{"compound": "corundum (alumina)", "system": "V_O-La_Al complex, spin state with total moment 1 μB for defect charge +1 and 0 μB for defect charge 0", "method": "DD-r²SCAN", "remark": "such values missed their lab check", "relaxation energy (charge +1, from the geometry of charge 0) [eV]": 1.49, "Huang Rhys factor (charge +1, from the geometry of charge 0)": 27, "effective phonon energy (charge +1, along the +1/0 configuration coordinate) [meV]": 48, "relaxation energy (charge 0, from the geometry of charge +1) [eV]": 1.45, "Huang Rhys factor (charge 0, from the geometry of charge +1)": 25, "effective phonon energy (charge 0, along the +1/0 configuration coordinate) [meV]": 48}
{"compound": "bixbyite indium oxide", "space_group": "Ia-3, #206", "system": "F_i defect, spin state with total moment 1 μB for defect charge 0 and 0 μB for defect charge -1", "method": "HISS", "remark": "from an extrapolated curve; such values missed their lab check", "relaxation energy (charge 0, from the geometry of charge -1) [eV]": 1.57}
{"compound": "monoclinic hafnium oxide", "system": "V_O-C_O complex, first O site 4-coordinate by Hf, mean 2.20 Å, second O site 3-coordinate by Hf, mean 2.08 Å, spin-only moments 0 μB (charge +2) and 1 μB (charge +1), charge +1 in a higher-lying local minimum", "method": "DD-r²SCAN", "remark": "it has rearranged away from the named sites; one charge is never the lowest (negative U); such values missed their lab check", "relaxation energy (charge +2, from the geometry of charge +1) [eV]": 1.45, "relaxation energy (charge +1, from the geometry of charge +2) [eV]": 1.19}
{"compound": "4H-SiC", "space_group": "P63mc", "system": "Al on Si's site next to Al on Si's site, on the hexagonal site of Si and the hexagonal site of Si, net spin 1 μB at charge -1 and 0 μB at charge -2", "method": "hybrid DFT (HSE06)", "remark": "the pair isn't bound at some charges; such values missed their lab check", "relaxation energy (charge -1, from the geometry of charge -2) [eV]": 0.28, "Huang Rhys factor (charge -1, from the geometry of charge -2)": 4.1, "effective phonon energy (charge -1, along the -1/-2 configuration coordinate) [meV]": 56, "relaxation energy (charge -2, from the geometry of charge -1) [eV]": 0.36, "Huang Rhys factor (charge -2, from the geometry of charge -1)": 4.9, "effective phonon energy (charge -2, along the -1/-2 configuration coordinate) [meV]": 65}